Crystal	Space group	Theory	Result
tetragonal ReTi2B2	P4/mbm	r²SCAN	unscreened plasma energy of the conduction electrons 3.97 eV; lowest bare plasma energy over all polarisations 3.11 eV; position of the lowest plasmon resonance 13.52 eV; α_s (opaque sample) 46 %; visible light transmittance of a 10 nm film 24 %; width of the energy range where the principal components of Re ε differ in sign 0.00 eV
hexagonal Al6Cu4Sr	P-6m2	r²SCAN	unscreened plasma energy of the conduction electrons 4.68 eV; lowest bare plasma energy over all polarisations 3.99 eV; position of the lowest plasmon resonance 14.45 eV; −ε_1/ε_2 at 633 nm 0.36; α_s (opaque sample) 32 %; visible light transmittance of a 10 nm film 17 %
rhombohedral SnMnS2	R-3m	r²SCAN	unscreened plasma energy of the conduction electrons 4.99 eV; lowest bare plasma energy over all polarisations 3.75 eV; position of the lowest plasmon resonance 18.66 eV; −ε_1/ε_2 at 633 nm 0.21; α_s (opaque sample) 42 %; visible light transmittance of a 10 nm film 38 %
hexagonal Sn2Rh3Y	P6/mmm	r²SCAN	unscreened plasma energy of the conduction electrons 4.72 eV; lowest bare plasma energy over all polarisations 2.26 eV; position of the lowest plasmon resonance 14.54 eV; −ε_1/ε_2 at 633 nm 0.61; α_s (opaque sample) 40 %; visible light transmittance of a 10 nm film 37 %
rhombohedral InZn16Zr2	R3m	r²SCAN	unscreened plasma energy of the conduction electrons 3.89 eV; lowest bare plasma energy over all polarisations 3.76 eV; position of the lowest plasmon resonance 13.24 eV; α_s (opaque sample) 41 %; visible light transmittance of a 10 nm film 15 %; width of the energy range where the principal components of Re ε differ in sign 0.00 eV
orthorhombic Zn6Au2Cu3	Imm2	r²SCAN	unscreened plasma energy of the conduction electrons 6.58 eV; lowest bare plasma energy over all polarisations 6.18 eV; position of the lowest plasmon resonance 12.00 eV; −ε_1/ε_2 at 633 nm 0.88; α_s (opaque sample) 26 %; visible light transmittance of a 10 nm film 28 %
Y4Ru3Pd	P4/mmm	r²SCAN	unscreened plasma energy of the conduction electrons 5.16 eV; lowest bare plasma energy over all polarisations 4.91 eV; position of the lowest plasmon resonance 11.45 eV; −ε_1/ε_2 at 633 nm 0.30; α_s (opaque sample) 41 %; visible light transmittance of a 10 nm film 37 %
hexagonal MgY2C	P6_3/mmc	r²SCAN	unscreened plasma energy of the conduction electrons 1.77 eV; lowest bare plasma energy over all polarisations 1.34 eV; position of the lowest plasmon resonance 12.30 eV; α_s (opaque sample) 48 %; visible light transmittance of a 10 nm film 41 %; width of the energy range where the principal components of Re ε differ in sign 0.00 eV
tetragonal TaGe2 (tantalum digermanide)	I4/mmm	r²SCAN	unscreened plasma energy of the conduction electrons 5.83 eV; lowest bare plasma energy over all polarisations 4.85 eV; position of the lowest plasmon resonance 19.57 eV; α_s (opaque sample) 42 %; visible light transmittance of a 10 nm film 17 %; width of the energy range where the principal components of Re ε differ in sign 0.00 eV
Sc2Ga	P63/mmc	r²SCAN	unscreened plasma energy of the conduction electrons 2.81 eV; lowest bare plasma energy over all polarisations 2.50 eV; position of the lowest plasmon resonance 14.10 eV; α_s (opaque sample) 49 %; visible light transmittance of a 10 nm film 31 %; width of the energy range where the principal components of Re ε differ in sign 0.00 eV
ZrIr3Si2	C2/m	r²SCAN	unscreened plasma energy of the conduction electrons 2.41 eV; lowest bare plasma energy over all polarisations 1.69 eV; position of the lowest plasmon resonance 22.13 eV; α_s (opaque sample) 49 %; visible light transmittance of a 10 nm film 22 %; width of the energy range where the principal components of Re ε differ in sign 0.00 eV
tetragonal Ga2RhNiCo2Mn2	P-4m2	r²SCAN	unscreened plasma energy of the conduction electrons 4.20 eV; position of the lowest plasmon resonance 15.34 eV; α_s (opaque sample) 48 %; visible light transmittance of a 10 nm film 21 %; width of the energy range where the principal components of Re ε differ in sign 0.00 eV; average interband ε₂ between 800 and 2500 nm 21
trigonal SnTiHfC	P-3m1	r²SCAN	unscreened plasma energy of the conduction electrons 4.50 eV; lowest bare plasma energy over all polarisations 2.81 eV; position of the lowest plasmon resonance 16.81 eV; α_s (opaque sample) 47 %; visible light transmittance of a 10 nm film 26 %; width of the energy range where the principal components of Re ε differ in sign 0.00 eV
hexagonal AlPd3Y2	P6_3/mmc	r²SCAN	unscreened plasma energy of the conduction electrons 3.66 eV; lowest bare plasma energy over all polarisations 2.97 eV; position of the lowest plasmon resonance 6.70 eV; −ε_1/ε_2 at 633 nm 0.22; α_s (opaque sample) 39 %; visible light transmittance of a 10 nm film 25 %
ScMgZn11	C2/m	r²SCAN	unscreened plasma energy of the conduction electrons 5.34 eV; lowest bare plasma energy over all polarisations 4.62 eV; position of the lowest plasmon resonance 12.48 eV; −ε_1/ε_2 at 633 nm 0.10; α_s (opaque sample) 31 %; visible light transmittance of a 10 nm film 10 %
Sc3C2	R-3m	r2SCAN+rVV10	unscreened plasma energy of the conduction electrons 2.04 eV; lowest bare plasma energy over all polarisations 0.34 eV; position of the lowest plasmon resonance 6.55 eV; interband transition threshold 0.53 eV; α_s (opaque sample) 61 %; visible light transmittance of a 10 nm film 34 %
trigonal Sn2CuNi	P-3m1	r²SCAN	unscreened plasma energy of the conduction electrons 7.07 eV; lowest bare plasma energy over all polarisations 5.89 eV; position of the lowest plasmon resonance 14.82 eV; −ε_1/ε_2 at 633 nm 0.24; α_s (opaque sample) 31 %; visible light transmittance of a 10 nm film 19 %
orthorhombic Sn2Pt3Pd3	Pmmm	r²SCAN	unscreened plasma energy of the conduction electrons 2.12 eV; lowest bare plasma energy over all polarisations 1.92 eV; −ε_1/ε_2 at 633 nm 0.08; α_s (opaque sample) 38 %; visible light transmittance of a 10 nm film 13 %; average interband ε₂ between 800 and 2500 nm 35
tetragonal Fe3Mn	I4/mmm	r²SCAN	unscreened plasma energy of the conduction electrons 3.55 eV; lowest bare plasma energy over all polarisations 3.07 eV; position of the lowest plasmon resonance 11.38 eV; −ε_1/ε_2 at 633 nm 0.32; α_s (opaque sample) 36 %; visible light transmittance of a 10 nm film 17 %
monoclinic Ga3ZnCa3	C2/m	r²SCAN	unscreened plasma energy of the conduction electrons 3.18 eV; lowest bare plasma energy over all polarisations 2.45 eV; position of the lowest plasmon resonance 12.39 eV; −ε_1/ε_2 at 633 nm 0.30; α_s (opaque sample) 43 %; visible light transmittance of a 10 nm film 30 %
orthorhombic Zn2AuCa	Cmcm	r²SCAN	unscreened plasma energy of the conduction electrons 4.41 eV; lowest bare plasma energy over all polarisations 3.09 eV; position of the lowest plasmon resonance 11.11 eV; −ε_1/ε_2 at 633 nm 1.2; α_s (opaque sample) 24 %; visible light transmittance of a 10 nm film 31 %
orthorhombic AlZr2Sc3	Cmmm	r²SCAN	unscreened plasma energy of the conduction electrons 2.55 eV; lowest bare plasma energy over all polarisations 2.33 eV; position of the lowest plasmon resonance 6.27 eV; −ε_1/ε_2 at 633 nm 0.33; α_s (opaque sample) 39 %; visible light transmittance of a 10 nm film 26 %
SrAg4Ga2	Cmmm	r²SCAN	unscreened plasma energy of the conduction electrons 5.79 eV; lowest bare plasma energy over all polarisations 5.60 eV; position of the lowest plasmon resonance 8.00 eV; −ε_1/ε_2 at 633 nm 0.88; α_s (opaque sample) 31 %; visible light transmittance of a 10 nm film 34 %
AuGeSe3	C2/m	r2SCAN+rVV10	unscreened plasma energy of the conduction electrons 2.51 eV; lowest bare plasma energy over all polarisations 0.72 eV; position of the lowest plasmon resonance 0.80 eV; transparency window width above the plasmon energy 0.39 eV; α_s (opaque sample) 65 %; visible light transmittance of a 10 nm film 44 %